Calculated properties

According to r2SCAN+rVV10, Ru2CoPtSi8 (P2/m, no. 10) (remark: doubtful: it includes the strain energy of another functional's geometry) has a ΔE_f of -0.4 eV/atom.

According to PET-MAD-S 1.6 (machine-learned potential), ordered Ta0.5Nb0.5C (P-3m1, no. 164) has a ΔE_f of -0.7 eV/atom.